First-principles data

* CaNb₁₈O₄₅ (space group No. 12): r2SCAN meta-GGA atomic volume 14 Å^3/atom
* TaNb₂C₃ (space group No. 194): r2SCAN meta-GGA atomic volume 11 Å^3/atom
* IrZn₂Sb (space group No. 2): r²SCAN+rVV10 atomic volume 17 Å^3/atom
* Zr₅FeAu₂ (space group No. 69): r2SCAN meta-GGA atomic volume 20 Å^3/atom